Calculated properties

## (100) Li₆Au surface in Cmcm, no. 63
r2SCAN results
work function: 2.92 eV